[r2SCAN with semicore states] non-crystalline In–Ga–Zn oxide with [In]:[Ga]:[Zn] = 1:1:2, O atom (bonded to 1 In and 2 Ga at 1.86 to 2.20 Å), sample 2, generated by quenching, no defect introduced (remark: such values missed their lab check; a learned potential made the glass): quadrupole coupling C_Q of ¹⁷O = 4.13 MHz
[HISS + one-dimensional multiphonon theory with HSE06 coupling] 4H-SiC, Ti_{Si} defect, Si_k site, net magnetic moment 0 μB when the charge is 0 and 1 μB when it is -1 (remark: such values missed their lab check badly, and real capture can be far faster): direct multiphonon capture cross-section at 300 K (electron capture at charge 0) = 5.9e-17 cm²
[HSE06] Si-I, Ni_{i}-B_{Si} complex, total magnetization (μB): 1 for q = 0, 0 for q = -1: mass-weighted displacement ΔQ between the charge states (0/-1) = 1.94 amu^½ Å, largest displacement of an atom between the charge states (0/-1) = 0.19 Å
[transition-state theory on HSE06-D3(BJ)//r2SCAN+rVV10] a-HfO2 (6.7 OH/nm²), reaction O-H* + Hf(MeCp)2Me(OMe) → O-Hf(MeCp)2(OMe)* + CH4 (Hf(MeCp)2Me(OMe) = methoxo(methyl)bis(methylcyclopentadienyl)hafnium) at a full inhibitor layer of acetylacetone (enol) (bound by Hacac + OH* → C5H7O2* + H2O; 3.3 per nm²), lateral cell area 1.19 nm², under 10 Pa of gas (remark: not checked against measurements; a higher saddle may lie on the way; a spectator ligand has slipped on or left its metal; a surface atom is drawn up, over an unknown barrier; an unconfirmed saddle; one patch of a glass that a learned potential made; the separated products may be too high; with estimated vibrations): log10 of the net rate per site in s⁻¹, ignoring competing reactions (150 °C) = -28.8, log10 of the net rate per site in s⁻¹, ignoring competing reactions (250 °C) = -24.3, log10 of the net rate per site in s⁻¹, ignoring competing reactions (350 °C) = -21.1